First-principles data

Within r2SCAN, Pu1 Ru2 Si2 (I4/mmm) is found to have a nearest-neighbour bond length d(Ru–Si) of 2.37 Å and a nearest-neighbour bond length d(Pu–Ru) of 3.19 Å. F7 Rb3 Sn1 (Cm) was studied in r2SCAN, where its nearest-neighbour bond length d(Sn–F) equals 1.99 Å and its nearest-neighbour bond length d(Rb–F) equals 2.68 Å. Within r2SCAN, Ag1 Cr4 Se8 Zn1 (F-43m) is found to have a nearest-neighbour bond length d(Zn–Se) of 2.47 Å, a nearest-neighbour bond length d(Cr–Se) of 2.51 Å and a nearest-neighbour bond length d(Ag–Se) of 2.54 Å. Cr1 H1 O2 (Pmn21) was studied in r²SCAN+U, where its nearest-neighbour bond length d(O–H) equals 1.03 Å and its nearest-neighbour bond length d(Cr–O) equals 1.96 Å. BaCu2GeSeS3 (P1) was studied in r2SCAN, where its nearest-neighbour bond length d(Cu–S) equals 2.17 Å, its nearest-neighbour bond length d(Ge–S) equals 2.23 Å, its nearest-neighbour bond length d(Cu–Se) equals 2.30 Å and its nearest-neighbour bond length d(Ba–S) equals 3.28 Å. Within r²SCAN+U, Co1 F4 Ra1 (P21) is found to have a nearest-neighbour bond length d(Co–F) of 1.98 Å and a nearest-neighbour bond length d(Ra–F) of 2.71 Å. Within r²SCAN+rVV10, F1 O3 P1 Sn1 (P21/c) is found to have a nearest-neighbour bond length d(P–O) of 1.51 Å, a nearest-neighbour bond length d(P–F) of 1.57 Å and a nearest-neighbour bond length d(Sn–O) of 2.14 Å. Cu1 F20 Sb2 Xe4 (I-4) was studied in r²SCAN+rVV10, where its nearest-neighbour bond length d(Sb–F) equals 1.89 Å, its nearest-neighbour bond length d(Cu–F) equals 1.91 Å and its nearest-neighbour bond length d(Xe–F) equals 1.95 Å. CuGaCr4S8 (F-43m) was studied in r2SCAN, where its nearest-neighbour bond length d(Cu–S) equals 2.29 Å, its nearest-neighbour bond length d(Ga–S) equals 2.29 Å and its nearest-neighbour bond length d(Cr–S) equals 2.37 Å. Within r2SCAN, As2 Li1 O7 Sc1 (C2) is found to have a nearest-neighbour bond length d(As–O) of 1.66 Å, a nearest-neighbour bond length d(Sc–O) of 2.03 Å and a nearest-neighbour bond length d(Li–O) of 2.10 Å. Ba1 Mn2 O8 V2 (I41/acd) was studied in r²SCAN+U, where its nearest-neighbour bond length d(V–O) equals 1.70 Å, its nearest-neighbour bond length d(Mn–O) equals 2.13 Å and its nearest-neighbour bond length d(Ba–O) equals 2.78 Å. Within r²SCAN+rVV10, BiSbF8 (P21/m) is found to have a nearest-neighbour bond length d(Sb–F) of 1.86 Å and a nearest-neighbour bond length d(Bi–F) of 2.21 Å. Within r2SCAN, T′-Sm2CuO4 (I4/mmm) is found to have a nearest-neighbour bond length d(Cu–O) of 1.95 Å and a nearest-neighbour bond length d(Sm–O) of 2.29 Å. Within r2SCAN, Ca2 Ge1 N4 Si1 (I-4) is found to have a nearest-neighbour bond length d(Si–N) of 1.76 Å, a nearest-neighbour bond length d(Ge–N) of 1.86 Å and a nearest-neighbour bond length d(Ca–N) of 2.40 Å. FeRhTeO6 (P42nm) was studied in r²SCAN+U, where its nearest-neighbour bond length d(Te–O) equals 1.94 Å, its nearest-neighbour bond length d(Fe–O) equals 1.98 Å and its nearest-neighbour bond length d(Rh–O) equals 2.02 Å. Within r²SCAN+U, Co1 Cu1 O7 P2 (P1) is found to have a nearest-neighbour bond length d(P–O) of 1.51 Å, a nearest-neighbour bond length d(Cu–O) of 1.91 Å and a nearest-neighbour bond length d(Co–O) of 1.96 Å. Within r²SCAN+rVV10, α-Hg2MoO4 (C2/c) is found to have a nearest-neighbour bond length d(Mo–O) of 1.74 Å and a nearest-neighbour bond length d(Hg–O) of 2.16 Å. Sr4Ti3Nb2O15 (R-3m) was studied in r2SCAN, where its nearest-neighbour bond length d(Ti–O) equals 1.95 Å, its nearest-neighbour bond length d(Nb–O) equals 1.97 Å and its nearest-neighbour bond length d(Sr–O) equals 2.73 Å. Within r²SCAN+U, cubic SrFeO3 is found to have a nearest-neighbour bond length d(Fe–O) of 1.92 Å and a nearest-neighbour bond length d(Sr–O) of 2.72 Å. Within r2SCAN, F1 Gd1 S1 (P4/nmm) is found to have a nearest-neighbour bond length d(Gd–F) of 2.48 Å and a nearest-neighbour bond length d(Gd–S) of 2.84 Å. Within r2SCAN, Ag1 O3 Sb1 (Fd-3m) is found to have a nearest-neighbour bond length d(Sb–O) of 1.97 Å and a nearest-neighbour bond length d(Ag–O) of 2.56 Å. Ga2 Se4 Te1 (I4/m) was studied in r²SCAN+rVV10, where its nearest-neighbour bond length d(Ga–Se) equals 2.43 Å and its nearest-neighbour bond length d(Te–Se) equals 2.83 Å. O1 S1 Zn2 (I-42d) was studied in r2SCAN, where its nearest-neighbour bond length d(Zn–O) equals 2.00 Å and its nearest-neighbour bond length d(Zn–S) equals 2.32 Å. Within r2SCAN, inverse perovskite Sc3AlC is found to have a nearest-neighbour bond length d(Sc–C) of 2.25 Å and a nearest-neighbour bond length d(Sc–Al) of 3.18 Å. Within r²SCAN+U+rVV10, CdCl2-type NiI2 (R-3m) is found to have a nearest-neighbour bond length d(Ni–I) of 2.76 Å. Ba1 Ca2 O9 Si3 (P-1) was studied in r2SCAN, where its nearest-neighbour bond length d(Si–O) equals 1.58 Å, its nearest-neighbour bond length d(Ca–O) equals 2.31 Å and its nearest-neighbour bond length d(Ba–O) equals 2.55 Å. Within r2SCAN, Ca2MgRuO6 (P21/c) is found to have a nearest-neighbour bond length d(Ru–O) of 1.91 Å, a nearest-neighbour bond length d(Mg–O) of 2.04 Å and a nearest-neighbour bond length d(Ca–O) of 2.33 Å. Within r²SCAN+U, DyCrTeO6 (P-31c) is found to have a nearest-neighbour bond length d(Te–O) of 1.93 Å, a nearest-neighbour bond length d(Cr–O) of 1.99 Å and a nearest-neighbour bond length d(Dy–O) of 2.30 Å. Ba1 Nd2 O5 Zn1 (I4/mcm) was studied in r2SCAN, where its nearest-neighbour bond length d(Zn–O) equals 1.95 Å, its nearest-neighbour bond length d(Nd–O) equals 2.32 Å and its nearest-neighbour bond length d(Ba–O) equals 2.89 Å. Within r2SCAN, Cu1 F5 Sr1 (C2/c) is found to have a nearest-neighbour bond length d(Cu–F) of 1.84 Å and a nearest-neighbour bond length d(Sr–F) of 2.37 Å. Br2 Nb1 S2 (C2/m) was studied in r²SCAN+rVV10, where its NN S–S separation equals 2.01 Å, its nearest-neighbour bond length d(Nb–S) equals 2.48 Å and its nearest-neighbour bond length d(Nb–Br) equals 2.73 Å. Within r²SCAN+U, O3 V1 Zn1 (Cmcm) is found to have a nearest-neighbour bond length d(V–O) of 1.65 Å and a nearest-neighbour bond length d(Zn–O) of 1.90 Å.